With BEEF-vdW, we obtain for SiTiZr [P4/nmm, no. 129] an energy of formation of -0.8 eV per atom.
Calculations on Al3As2GaP2 [Amm2, no. 38] with AM05 yield a hole mass (harmonic mean over directions) of 0.260 m_e.
Calculations on Cd substituting for Ca in CaMnRuGe2 [I-4m2] (1 in 5) with r2SCAN yield a lattice constant a of 4.046 Å, a lattice constant c of 10.83 Å, a mean distance from the doped site to its 16 nearest neighbours of 3.254 Å and a change in volume per atom of -0.983 %.
With r2SCAN, we obtain for a substitutional Si impurity at the Ge site (Si_Ge) in Cu3GeMg2 [R-3m, no. 166] (1-in-4 replacement) a substitution energy of -0.2 eV.
Calculations on a substitutional Ca impurity at the Li site (Ca_Li) in IrLiSiTi [F-43m, no. 216] (1-in-16 replacement) with r2SCAN yield a lattice constant a of 5.984 Å, a mean distance from the doped site to its 8 nearest neighbours of 2.690 Å and a change in volume per atom of 1.442 %.
Calculations on a neutral vacancy on the Mo sublattice (V_Mo) (next to 1 Mo, 4 Ta and 3 W) in Mo4Ta3W2 [P-3m1, no. 164] (36 atoms/cell) with HSE03 yield a density of states within about 0.4 eV of the Fermi level of 0.488 states/eV per atom.
With r2SCAN, we obtain for Fe2Co2PtNi [P-3m1] a volume of 12 Å³ per atom.
Calculations on A-site-ordered perovskite Cu3LaO12Ru4 with PBEsol yield a density of states within about 0.4 eV of the Fermi level of 0.772 states/eV per atom.
With r2SCAN, we obtain for a (100)-oriented surface of Pt4Si3Sr2 [I-4m2, no. 119] (8.3 Å thin film) a work function of 3.8 eV.
With HSE06, we obtain for a (010)-oriented surface of Al5Ru6Ti [Cmmm, no. 65] (6.3 Å thin film) a density of states within about 0.2 eV of the Fermi level of 0.426 states/eV per atom.
Calculations on the (10-10) surface of Zr2Fe3Si [P63/mmc] (12.8 Å film) with MACE-MPA-0 (machine-learned potential) yield a surface energy of 2.4 J/m².
Calculations on a substitutional Si impurity at the Ga site (Si_Ga) in Au5Ga2Ge2 [C2/m, no. 12] (1-in-6 replacement) with PBEsol (remark: doubtful: it relaxed to a cell whose proportions differ from the given one's by over 8%) yield a substitution energy of 0.5 eV.
Calculations on C2Mn2Sr [I4/mmm, no. 139] with PBEsol (remark: doubtful: it relaxed to a cell whose proportions differ from the given one's by over 8%; without LO-TO splitting) yield a top optical phonon of 617 cm⁻¹.
Calculations on a (010)-oriented surface of FeNi6Pd2 [C2/m, no. 12] (5.3 Å thin film) with HSE06 (remark: doubtful: it includes the strain energy of another functional's geometry) yield a surface energy of 1.6 J/m².
With mBEEF, we obtain for Ta2W [Cmcm, no. 63] (remark: doubtful: it includes the strain energy of another functional's geometry) an energy of formation of -0.1 eV per atom.
Calculations on IrRu5V2 [Amm2, no. 38] with r2SCAN yield a lattice constant a of 4.241 Å, a lattice constant b of 5.417 Å and a lattice constant c of 9.392 Å.
With r2SCAN+D3(BJ), we obtain for a two-dimensional (2D) nanosheet of Pt2STe3 [C2/m, no. 12] (1-layer) an electron affinity of 4.3 eV.
With PBEsol, we obtain for the (110) surface of CuAsO4 [I41md] (6.7 Å film) an electron affinity of 7.4 eV.
With r2SCAN, we obtain for Sn2Ge3SeTe4 [R3m] a volume of 29 Å³ per atom.
Calculations on neutral antisite Co on the Ni sublattice (Co_Ni) (next to 8 Al, 2 Co and 4 Rh) in Al7CoNi3Rh3 [P1, no. 1] (vs. pure elements, 28 atoms/cell) with r2SCAN yield a defect formation energy of 0.1 eV.
With PBEsol, we obtain for Mg2Zn4GeO8 [I4/mmm] a density of 5.568 g/cm³, a mean distance to the nearest neighbour of 2.024 Å, a lattice constant a of 5.999 Å, a lattice constant c of 8.466 Å, a mean distance from Mg to its 6 nearest neighbours of 2.126 Å and a mean distance from Zn to its 6 nearest neighbours of 2.126 Å.
With r2SCAN, we obtain for neutral antisite Ni on the As sublattice (Ni_As) in As2NiRb2 [Cmcm, no. 63] (30 atoms/cell) a largest spin moment on one atom of 0.689 μB.
With rev-vdW-DF2, we obtain for Nb4S11Se [Pm, no. 6] a volume of 19 Å³ per atom.
Calculations on a neutral vacancy on the In sublattice (V_In) (14-fold site) in In5Rh2 [C2/m, no. 12] (28 atoms/cell) with PBEsol yield a density of states within about 0.4 eV of the Fermi level of 0.344 states/eV per atom.
Calculations on Pd8AuSn2 [C2/m] with r2SCAN+rVV10 yield an energy of formation of -0.4 eV per atom.
Calculations on HfO4Sn [Pmn21, no. 31] with r2SCAN yield a lattice constant a of 3.204 Å, a lattice constant b of 9.588 Å and a lattice constant c of 4.797 Å.
With HSE06, we obtain for a (100)-oriented surface of GaRhRuTa [I-4m2, no. 119] (10.3 Å thin film) a work function of 4.6 eV.
Calculations on lanthanum disilicate [P43212, no. 96] with SevenNet-0 (machine-learned potential) yield an energy of formation of -3.2 eV per atom.
With TM, we obtain for a substitutional W impurity at the Ta site (W_Ta) in Si2TaZr3 [Fmm2, no. 42] (1-in-6 replacement) (remark: doubtful: it includes the strain energy of another functional's geometry) a substitution energy of 0.7 eV.
With HSEsol+SOC, we obtain for the (100) surface of Cd2Zn3S3Se2 [Imm2] (4.0 Å film) an electron affinity of 3.3 eV.
With HSE06, we obtain for the (11-20) surface of RbScGeCl6 [P312] (10.0 Å film) an ionization potential of 7.4 eV.
With PBEsol, we obtain for Mn substituting for Mg in Ca2MgNi2 [C2/m] (1 in 7) a lattice constant a of 6.900 Å, a lattice constant b of 8.748 Å, a lattice constant c of 4.141 Å, a mean distance from the doped site to its 4 nearest neighbours of 2.440 Å and a change in volume per atom of -1.126 %.